1. amorphous Al2O3 with 7.2 OH per nm², WCl5 adsorbed on a full inhibitor layer of aniline (bound by aniline + OH* → C6H6N* + H2O; 4.5 per nm²), less one molecule per cell,, 1.11 nm² cell: optB88-vdW//r²SCAN+rVV10 (remark: not checked against measurements; one patch of a glass that a learned potential made; the slab has a lower form) molecular ΔE_ads (negative for binding) -0.81 eV
2. amorphous SiO₂ with 4.1 OH/nm², MoCl5 adsorbed on a full inhibitor layer of pivalic acid (bound by tBuCOOH + OH* → C5H9O2* + H2O; 2.8 per nm²), lateral cell area: 1.45 nm²: optB88-vdW//r²SCAN+rVV10 (remark: not checked against measurements; one patch of a glass that a learned potential made; the slab has a lower form) molecular ΔE_ads (negative for binding) -1.11 eV
3. bare W(110), (tert-butylimido)tris(dimethylamido)tantalum adsorbed on a full inhibitor layer of aniline (bound by aniline → C6H6N* + ½ H2; 2.0 per nm²), less one molecule per cell,, 1.48 nm² cell: r²SCAN+rVV10 (remark: not checked against measurements) molecular ΔE_ads (negative for binding) -2.49 eV
4. amorphous HfO₂ with 6.7 OH/nm², MoO2Cl2 adsorbed on a full inhibitor layer of butylphosphonic acid (bound by BuPO3H2 + OH* → PC4H10O3* + H2O; 3.3 per nm²), less one molecule per cell,, lateral cell area: 1.19 nm²: HSE06-D3(BJ)//r²SCAN+rVV10 (remark: not checked against measurements; one patch of a glass that a learned potential made) molecular ΔE_ads (negative for binding) -1.26 eV